Compound & Symmetry & Case & Method & Remark & Result & experiment \\
\hline
Au3Sn & Pmmn, #59 & - & r2SCAN & - & density of electronic states g(E) within roughly 0.2 eV on either side of the Fermi level 0.235 states/eV per atom & - \\
CrFe2AuN & P4/mmm & - & PBEsol & doubtful & magnetocrystalline anisotropy energy E_MCA (positive favors an easy axis) -0.155 meV per atom; volumetric magnetocrystalline anisotropy K_mc (positive for easy axis, negative for easy plane) -2.199 MJ/m³ & - \\
Ru3Co2 & I4/mmm, #139 & -2.4% uniaxial strain along [001] & LDA & - & cell volume per atom 12 Å^3/atom & - \\
wurtzite aluminum arsenide & P63mc, #186 & -1% uniaxial strain along [0001] & rSCAN & - & direction-averaged hole mass m_h (harmonic mean) 0.299 m0; strain energy E_s 1.082 meV per atom; uniaxial stress σ (positive in tension) -1.507 GPa & - \\
CrF6 (chromium hexafluoride) & R-3, #148 & - & r²SCANh & - & calculated E_gap 2.7 eV & - \\
V3WC4 & P4/mmm, #123 & - & PBEsol & - & bulk modulus K 342 GPa & - \\
Ta3W2Mo & Cmmm & -1% biaxial strain in the (100) plane & PBEsol & - & cell volume per atom 16 Å^3/atom & - \\
MgZnSeTe & R3m, #160 & - & PET-MAD-S 1.6 (machine-learned potential) & - & cell volume per atom 28 Å^3/atom & - \\
ZrPt2In5 & I4/mmm, #139 & on the lattice of ZrNi2In5 & PBEsol & - & density of electronic states g(E) within roughly 0.2 eV on either side of the Fermi level 0.257 states/eV per atom & - \\
TiFe6Ge4Si2 & P6/mmm & - & HSE06 & - & magnetization M 0.0 Bohr magnetons per atom & - \\
CoPd3 & R-3m, #166 & at 15 GPa & LDA & doubtful: differences from other cells or methods may come from unequal k-meshes, smearings or other settings & magnetocrystalline anisotropy energy E_MCA (positive favors an easy axis) 0.142 meV per atom; volumetric magnetocrystalline anisotropy K_mc (positive for easy axis, negative for easy plane) 1.814 MJ/m³ & Co0.25Pd0.75 (alloy, Fm-3m): magnetic anisotropy constant 0.07 MJ/m³ (perpendicular film anisotropy Ku = MsHk/2, 50 nm sputtered film on MgO seed, nominal composition, approximate) \\
Ge2Te3 & P-31m, #162 & - & r²SCAN+rVV10 & - & lattice constant a 6.944 Å; c-axis lattice parameter 7.074 Å; ρ_calc 5.936 g/cm³; average nearest-neighbor distance 2.617 Å; distance from germanium to the closest atom in its first coordination shell 2.413 Å; maximum first-shell bond length around germanium 2.933 Å & - \\
GeSe2 & P63/mmc & - & PET-MAD-S 1.6 (machine-learned potential) & doubtful: it includes the strain energy of another functional's geometry & ΔH_f 0.1 eV/atom & GeSe2 (phase not stated): formation enthalpy -90 kJ/mol (298 K) \\
Au2SiS2Se & Imm2 & - & PET-OMAD-S (machine-learned potential) & - & Hill shear modulus 16.51 GPa; Hill Young's modulus E_H 46.01 GPa; Poisson's ratio (Hill) 0.393; v_L (polycrystal) 3.590 km s⁻¹; polycrystalline transverse sound velocity 1.506 km s⁻¹; Debye temperature from elastic constants 182.4 K & - \\
Li2Al2SeS3 & Amm2, #38 & P1 order with 50% unlike pairs & PET-OMAD-S (machine-learned potential) & - & Hill shear modulus 17.23 GPa; Hill Young's modulus E_H 45.25 GPa; maximum zone-centre phonon frequency ω_max of the modelled cell 484.8 1/cm; total energy with respect to the C2-ordered phase 119.7 meV per atom; Poisson's ratio (Hill) 0.313; v_L (polycrystal) 5.051 km s⁻¹ & - \\
MnFeGe & P63/mmc & at 6 GPa & OFR2 & - & density of electronic states g(E) within roughly 0.2 eV on either side of the Fermi level 0.593 states/eV per atom; spin polarisation in the vicinity of the Fermi level -2.78 %; maximum site-projected spin moment 2.422 μB & - \\